Task: estimate the MACE-MPA-0 (machine-learned potential) result for neutral Cu in an interstitial position in CdZn5S5Se in R3, #146 (relative to the pure elements, supercell of 24 atoms).
Answer: formation energy 1.59 eV

Q: What does r²SCAN give for a neutral Pt-on-In antisite in SrPtAuIn in R3m, #160 (relative to the pure elements, supercell of 32 atoms)?
A: The formation energy is 0.34 eV.

Task: estimate the PET-OMat-S (machine-learned potential) result for a neutral vanadium vacancy defect in Ti5VC3 in Cmmm, #65 (relative to the pure elements, supercell of 36 atoms).
Answer: formation energy 4.30 eV

Q: What does r²SCAN give for a neutral Zn vacancy (site 2 of 4) in Mg3AgZn8 in P3m1 (36-atom cell, from the pure elements)?
A: The formation energy is 0.54 eV.

Task: estimate the HSE06 result for a neutral N interstitial in GaAl4B3N8 in Cm (48-atom cell, from the pure elements) (remark: doubtful: the cell isn't fully relaxed).
Answer: formation energy 2.18 eV

Q: What does PBEsol give for a neutral Pd vacancy defect in Zr2PdCu3In2 in P-4m2, #115 (relative to the pure elements, supercell of 32 atoms)?
A: The formation energy is 1.61 eV.

Task: estimate the vdW-DF2 result for a neutral Te vacancy defect in HfSnS2Te2 in P-3m1, #164 (relative to the pure elements, supercell of 24 atoms).
Answer: formation energy 2.74 eV

Q: What does PBEsol give for a neutral Ga vacancy defect in Ga2Te3 (digallium tritelluride) in Cm, #8 (Te-rich limit, 35-atom supercell)?
A: The formation energy is 0.74 eV.

Q: What does HSE06 give for a neutral Ti vacancy defect in VTiTaC3 in P3m1, #156 (relative to the pure elements, supercell of 24 atoms) (remark: doubtful: it includes the strain energy of another functional's geometry)?
A: The formation energy is 7.31 eV.

Q: What does r²SCAN+D3(BJ)-ATM give for a neutral H vacancy defect (site 1 of 5) in Engel's salt (KMgH9C2O10) (relative to the pure elements, supercell of 46 atoms)?
A: The formation energy is 2.69 eV.

Task: estimate the vdW-DF result for a neutral Al vacancy defect (5-fold site) in LaAg2Al2 in P4/nmm, #129 (relative to the pure elements, supercell of 40 atoms) (remark: doubtful: it includes the strain energy of another functional's geometry).
Answer: formation energy 1.07 eV

Task: estimate the PBEsol result for a neutral Pt vacancy defect (next to 3 Ga, 4 Pt and 4 Y) in Y2Pt3PdGa2 in P3m1, #156 (relative to the pure elements, supercell of 32 atoms).
Answer: formation energy 1.71 eV

Task: estimate the PET-OMat-S (machine-learned potential) result for neutral H in an interstitial position in In3GaN2As2 in Cm, #8 (relative to the pure elements, supercell of 48 atoms).
Answer: formation energy -0.34 eV

Task: estimate the HSE06 result for a neutral Nb vacancy defect in SrTi2Nb2O6 in P4/mmm, #123 (relative to the pure elements, supercell of 33 atoms) (remark: doubtful: it includes the strain energy of another functional's geometry).
Answer: formation energy 2.22 eV

Task: estimate the PBEsol result for neutral interstitial N in Ba2ZnNAs in P21/m, #11 (relative to the pure elements, supercell of 30 atoms).
Answer: formation energy 0.57 eV

Q: What does HSE06 give for a neutral S vacancy defect (site 1 of 3) in Zn6S5Se in C222, #21 (relative to the pure elements, supercell of 24 atoms)?
A: The formation energy is 4.00 eV.

Task: estimate the r²SCAN+SOC result for a neutral Ta vacancy defect in TaPt2 in Immm, #71 (Ta-rich limit, 27-atom supercell).
Answer: formation energy 3.49 eV

Task: estimate the mBEEF result for a neutral Hf-on-Pt antisite (site 2 of 4) in HfPt9Sn2 in P4/mmm, #123 (relative to the pure elements, supercell of 24 atoms) (remark: doubtful: it includes the strain energy of another functional's geometry).
Answer: formation energy -1.33 eV

Task: estimate the HSE06 result for a neutral Si-on-Pd antisite in Ba2Pd6SiP in R-3m (30-atom cell, from the pure elements) (remark: doubtful: it includes the strain energy of another functional's geometry).
Answer: formation energy 1.22 eV

Q: What does PBEsol give for neutral C in an interstitial position in HfAuAg in I4mm, #107 (relative to the pure elements, supercell of 27 atoms)?
A: The formation energy is 2.12 eV.

Q: What does WC give for neutral O in an interstitial position in In2Ga2AlN5 in Cm, #8 (relative to the pure elements, supercell of 30 atoms) (remark: doubtful: it includes the strain energy of another functional's geometry)?
A: The formation energy is 0.74 eV.

Task: estimate the r²SCAN result for a neutral Sc vacancy (site 3 of 3) in Sc5GaN6 in C2/m (36-atom cell, from the pure elements).
Answer: formation energy 9.72 eV

Task: estimate the vdW-DF2 result for a neutral Bi-on-Sn antisite in CuSnBi in F-43m, #216 (relative to the pure elements, supercell of 24 atoms).
Answer: formation energy 0.12 eV

Q: What does r²SCAN+SOC give for a neutral S vacancy defect (site 5 of 5) in TaW3S5Se3 in Cm, #8 (relative to the pure elements, supercell of 24 atoms) (remark: doubtful: it includes the strain energy of another functional's geometry)?
A: The formation energy is 3.41 eV.